Computed values

- SnBiSbTe$_4$ in R3m: PBE (remark: doubtful: the gap is so narrow that the bands may be inverted) hole mass (harmonic mean over directions) 0.063 m_e
- In$_4$Ga$_6$ScAlN$_{12}$ in Cm: GFN1-xTB (tight binding) shear modulus (Hill average) 37.99 GPa, Young's modulus (Hill average) 100.0 GPa, highest zone-centre vibration of the computed cell 551.2 cm⁻¹, energy of mixing from In2Ga3AlN6 and In2Ga3ScN6 in the Pm structure 3.093 meV/atom, Poisson's ratio (Hill average) 0.316, longitudinal speed of sound in a polycrystal 5.021 km/s
- Zn$_5$S$_2$Te$_3$ in R3m: r2SCAN mean electron effective mass 0.16 electron masses
- InGaPAs in I2$_1$2$_1$2$_1$: r2SCAN highest zone-centre vibration of the computed cell 343.6 cm⁻¹, energy of mixing from In2PAs and Ga2PAs in the P-4m2 structure 10.43 meV/atom
- FeCoSeTe in Pmm2, two-dimensional crystal, number of layers: 1: LDA (remark: doubtful) work function 3.88 eV
- LiCuCl$_2$ in P3m1: PET-OMAD-S (machine-learned potential) bulk modulus 40 GPa
- Ge$_2$Sn in P$\bar{3}$m1, neutral missing germanium atom (v$_{Ge}$) (next to 4 Ge), supercell of 24 atoms: PBE density of states within about 0.4 eV of the Fermi level 0.322 states/eV per atom
- alpha-MnSO$_4$, neutral sulfur self-interstitial (S$_{i}$), supercell of 36 atoms: PBEsol calculated widest gap near the Fermi level 1.275 eV, calculated gap between filled and empty levels 1.275 eV